Simulation summary

CHf2Si [P6_3/mmc, no. 194], on the lattice of Hf2SiN
functional: HSE06
remark: without LO-TO splitting
highest zone-center phonon: 630 cm⁻¹